Computed values

Crystal, Space group, Case, Functional, Remark, Ionization potential (IP) [eV], expt.
AlBNP, P3m1, "(11-20) surface, 6.3 Å film", DFT-HSE06, -, 5.76, -
CdHgS₂, "Pna2₁, No. 33", "(100) face, d_slab = 14.3 Å", sX-LDA, -, 6.34, -
MgBeCd₂Te₄, "Cm, No. 8", "(010) face, d_slab = 8.8 Å", DFT-PBEsol, -, 5.46, -
Gd₂Ge₂O₇, "C2/m, No. 12", "(110) face, d_slab = 16.6 Å", DFT-PBEsol, -, 6.25, -
Sc₃In₂Te₆, "C2/m, No. 12", "(110) face, d_slab = 11.9 Å", DFT-PBEsol, -, 4.69, -
CuPbF₆, "R-3, No. 148", "(11-20) face, d_slab = 10.8 Å", MS-PBEl, -, 8.03, -
CaZrO3, Cmcm, "(010) surface, 15.5 Å film", DFT-r2SCAN, -, 3.14, -
BeZn4S5, I-4m2, "(100) surface, 3.7 Å film", sX-LDA, -, 6.83, -
CuF₃, -, two-dimensional (2D) nanosheet, DFT-PBEsol, -, 9.27, -
BaIrPdO6, P312, "(11-20) surface, 10.5 Å film", DFT-HSE06, doubtful, 6.15, -
NaErCl₄, "P2/c, No. 13", "(001) face, d_slab = 6.8 Å", DFT-HSE06, -, 8.40, -
BaO, P63/mmc, "(10-10) surface, 15.6 Å film", vdW-DF2, -, 3.28, BaO (Fm-3m): ionisation energy 5 eV (photoemission threshold)
CdHgTe₂, -, "slab cut parallel to the (001) plane, approximately 12 Å thick, indexed in the ordered unit cell, with S on the outermost Te sites", DFT-r2SCAN, -, 5.09, -
Cs2GeI4, I4/mmm, "(100) surface, 11.6 Å film", HSEsol, -, 5.13, -
Pb₂HgS₂I₂, "C2/m, No. 12", "(010) face, d_slab = 6.6 Å", HISS, -, 6.41, -
PbO₂, "Pnma, No. 62", "(100) face, d_slab = 8.1 Å", DFT-HSE06, doubtful: this k-mesh is coarse for a metal, 7.83, -
Tl₂ReCl₂Br₄, "C2/m, No. 12", "(110) face, d_slab = 17.2 Å", DFT-r2SCAN, not the ground state, 6.10, -
Hg2Zn3Se5, Imm2, "(100) surface, 4.1 Å film", DFT-HSE06, -, 6.17, -
GaAl₃N₃As, "P3m1, No. 156", "(11-20) face, d_slab = 8.2 Å", DFT-PBEsol, -, 4.13, -
InAs, "P4₂/mnm, No. 136", "(001) face, d_slab = 4.3 Å", HSEsol, -, 5.84, InAs (F-43m): ionisation energy 5.3 eV (photoemission threshold)
Ca₃VN₃, "Cmcm, No. 63", "(001) face, d_slab = 7.5 Å", DFT-HSE06, -, 3.22, -
SrAgTeF, "P4/nmm, No. 129", "(100) face, d_slab = 10.7 Å", DFT-PBEsol, -, 3.34, -
Mg₂Cd₃S₅, "I-4m2, No. 119", "(100) face, d_slab = 6.1 Å", HSE12s, -, 6.55, -
scheelite LiYF₄, -, "(001) face, d_slab = 8.0 Å", MGGAC, -, 9.46, -